Si1 Sn1 (space group P63mc); GGA-PBEsol; ΔE relative to Pmma -171.6 meV per atom